DFT results

Within r2SCAN, hexagonal Ti<sub>2</sub>S (P6<sub>3</sub>/mmc) (with the lattice vectors of Zr<sub>2</sub>S) is found to have an out-of-plane (c-axis) ρλ product of 24.91 10⁻¹⁶ Ω m².

Within vdW-DF2, trigonal Ni<sub>2</sub>Sn<sub>3</sub> (P-3m1) is found to have an out-of-plane (c-axis) ρλ product of 9.952 10⁻¹⁶ Ω m².

RhPtNiAl3 (P3m1) (-3% biaxial strain in the (0001) plane) was studied in PBEsol, where its out-of-plane (c-axis) ρλ product equals 8.336 10⁻¹⁶ Ω m², its E<sub>strain</sub> equals 28.81 meV atom⁻¹ and its ⟨σ<sub>∥</sub>⟩ (tension positive) equals -11.80 GPa.

Within r2SCAN, CaNbP (P4/nmm) is found to have an out-of-plane (c-axis) ρλ product of 24.94 10⁻¹⁶ Ω m².

tetragonal BaAgSi<sub>3</sub> (I4mm) was studied in r2SCAN, where its out-of-plane (c-axis) ρλ product equals 64.61 10⁻¹⁶ Ω m².

tetragonal Ta<sub>2</sub>Ru<sub>3</sub> (I4/mmm) was studied in r2SCAN, where its out-of-plane (c-axis) ρλ product equals 47.13 10⁻¹⁶ Ω m².

Within PBEsol, trigonal CuAsSe (P-3m1) is found to have an out-of-plane (c-axis) ρλ product of 27.45 10⁻¹⁶ Ω m².

Within r2SCAN, rhombohedral Hf<sub>2</sub>V<sub>3</sub>Ag (R-3m) is found to have an out-of-plane (c-axis) ρλ product of 12.86 10⁻¹⁶ Ω m².

Within r2SCAN, tetragonal Ba<sub>4</sub>SnP (P4/mmm) (with the lattice vectors of Sr<sub>4</sub>SnP) is found to have an out-of-plane (c-axis) ρλ product of 33.06 10⁻¹⁶ Ω m².

Ti3Nb2Cu (P4/mmm) was studied in r2SCAN, where its out-of-plane (c-axis) ρλ product equals 20.56 10⁻¹⁶ Ω m².

Within r2SCAN, hexagonal SrZnSi (P6<sub>3</sub>/mmc) (with the lattice vectors of BaZnSi) is found to have an out-of-plane (c-axis) ρλ product of 108.2 10⁻¹⁶ Ω m².

tetragonal Sc<sub>2</sub>HfGaC (P4/mmm) was studied in r2SCAN, where its out-of-plane (c-axis) ρλ product equals 17.13 10⁻¹⁶ Ω m².

Within r2SCAN, tetragonal AgLaSn (P4/nmm) is found to have an out-of-plane (c-axis) ρλ product of 71.59 10⁻¹⁶ Ω m².

Within r2SCAN, tetragonal TaIrNiZn (I-4m2) (remark: doubtful: two programs disagree under PBEsol) is found to have an out-of-plane (c-axis) ρλ product of 87.66 10⁻¹⁶ Ω m².

Within r2SCAN, tetragonal WCu<sub>4</sub> (I4/m) is found to have an out-of-plane (c-axis) ρλ product of 13.61 10⁻¹⁶ Ω m².

Within r2SCAN, hexagonal CaCuGe (P-6m2) (with the lattice vectors of SrCuGe) (remark: doubtful: two programs disagree under PBEsol) is found to have an out-of-plane (c-axis) ρλ product of 28.55 10⁻¹⁶ Ω m².

AlB2-type BaGa<sub>2</sub> was studied in PBEsol, where its out-of-plane (c-axis) ρλ product equals 36.19 10⁻¹⁶ Ω m².

Within PBEsol, tetragonal Ta<sub>2</sub>Pd (I4/mcm) (with the lattice vectors of Ta<sub>2</sub>Ni) is found to have an out-of-plane (c-axis) ρλ product of 8.223 10⁻¹⁶ Ω m².

CoNi2Al3 (P-3m1) was studied in r2SCAN, where its out-of-plane (c-axis) ρλ product equals 7.908 10⁻¹⁶ Ω m².

TiNb2Ga (P4/mmm) was studied in r2SCAN, where its out-of-plane (c-axis) ρλ product equals 13.80 10⁻¹⁶ Ω m².

Within PBEsol, HfZrZn (P63/mmc) (on the lattice of HfZrAl) is found to have an out-of-plane (c-axis) ρλ product of 8.569 10⁻¹⁶ Ω m².

Ta2Ru (P-3m1) was studied in PBEsol, where its out-of-plane (c-axis) ρλ product equals 12.13 10⁻¹⁶ Ω m² and its energy relative to the I4/mmm phase equals -7.28 meV atom⁻¹.

Ta2SiP3 (P-4m2) was studied in r2SCAN, where its out-of-plane (c-axis) ρλ product equals 63.36 10⁻¹⁶ Ω m².

Within r2SCAN, rhombohedral AuIn<sub>2</sub>Cu<sub>2</sub>Sb (R-3m) is found to have an out-of-plane (c-axis) ρλ product of 12.44 10⁻¹⁶ Ω m².